DFT results

## PtPdCu6 [P4/mmm], Zn substituting for Pd, 1 in 4
r2SCAN results
lattice constant a: 3.670 Å
lattice constant c: 7.354 Å
mean distance from the doped site to its 12 nearest neighbours: 2.576 Å
change in volume per atom: -0.459 %

## KBrF6 [R-3m], (11-20) surface, 7.7 Å film
HSE06 results
computed band gap: 5.4 eV

## In$_{2}$GaAl$_{3}$As$_{6}$ [P31m, #157], Ge atom occupying an Al lattice site (GeAl), site fraction 1/9
MS0 results
remark: doubtful
net spin moment of the cell: 0.271 μB
largest spin moment on one atom: 0.034 μB

## (100)-oriented La$_{4}$RuIr surface [Cmmm, #65], 9.4 Å thick layer
HISS+SOC results
work function: 2.6 eV

## Sc4CNO2 [I4/mmm], neutral C vacancy, 40-atom cell, from the pure elements
SevenNet-l3i5 (machine-learned potential) results
formation energy: 2.2 eV

## (101)-oriented SrCo$_{2}$Sb$_{2}$ surface [I4/mmm, #139], 4.0 Å thick layer
HSE06 results
remark: doubtful: it includes the strain energy of another functional's geometry
surface energy: 0.5 J/m²

## (110)-oriented Ti$_{2}$RuNiSb$_{2}$ surface [I$\bar{4}$2d, #122], 10.6 Å thick layer
r²SCAN+rVV10 results
electron affinity: 4.1 eV

## ZnTiO$_{3}$ (zinc metatitanate) [Cmc2$_{1}$, #36], (010) slab, 20.5 Å thick layer
HSE06 results
computed band gap: 4.0 eV
measured: bulk ZnTiO3 (R-3): band gap = 3.1 eV

## FeCoPt$_{6}$Cu$_{8}$ [P$\bar{1}$, #2]
PET-OMat-S (machine-learned potential) results
bulk modulus: 180 GPa

## Na$_{2}$ZrCl$_{6}$ (sodium hexachlorozirconate) [R$\bar{3}$, #148], 2D slab, number of layers: 3
LDA results
hole mass (harmonic mean over directions): 6.293 m_e

## (010)-oriented LiLa$_{2}$O$_{3}$H surface [Immm, #71], 5.6 Å thick layer
N12-SX results
computed band gap: 2.6 eV

## Ti$_{4}$MnCo$_{5}$ [P4/mmm, #123]
PBEsol results
magnetic moment: 0.7 μB per atom

## (11$\bar{2}$0)-oriented Ta$_{3}$Se$_{4}$ surface [P6$_{3}$/m, #176], 10.0 Å thick layer
BLYP results
density of states within about 0.2 eV of the Fermi level: 0.549 states/eV per atom

## ordered PbS$_{0.125}$Se$_{0.75}$Te$_{0.125}$ [Cmmm, #65], Cl atom occupying a Se lattice site (ClSe) (site 2 of 2), site fraction 1/12
AM05 results
remark: doubtful: it includes the strain energy of another functional's geometry
substitution energy: -0.3 eV

## Mg$_{2}$ZnO$_{3}$ [P$\bar{3}$m1, #164], neutral Zn vacancy defect (VZn), supercell size: 24 atoms
r2SCAN results
net spin moment of the cell: 2 μB
largest spin moment on one atom: 0.216 μB

## YRhAl$_{5}$ [P4/mmm, #123]
PBEsol results
bulk modulus: 101 GPa